First-principles data

r2SCAN meta-GGA run on tetragonal CuPTe3 (P42/mnm), -0.75% biaxial strain in the (001) plane finished: calculated band gap = 0.00 eV
DFT-LDA run on cubic Cu4RuTa (F-43m) finished: density of states within about 0.2 eV of the Fermi level = 0.642 states/eV per atom
MACE-MPA-0 (machine-learned potential) run on tetragonal NiS4Y5 (I4/m) finished: volume = 21.7 Å³ per atom
r2SCAN meta-GGA run on orthorhombic AlFe14Sn (Cmmm), -1% biaxial strain in the (010) plane (remark: doubtful) finished: energy relative to the unstrained cell = 2.228 meV/atom, mean in-plane stress, positive in tension = -3.180 GPa
r2SCAN meta-GGA run on TaNi2B4 (Immm), at 1.5 GPa finished: volume = 8.5 Å³ per atom
AM05 run on W3Ru4Ti (I4/mmm) finished: volume = 14.5 Å³ per atom
r2SCAN meta-GGA run on tetragonal Al2FePt (P4/mmm) finished: bulk modulus = 204 GPa
DFT (PBEsol) run on orthorhombic ordered In0.75Al0.25P0.75As0.25 (Amm2) finished: volume = 24.7 Å³ per atom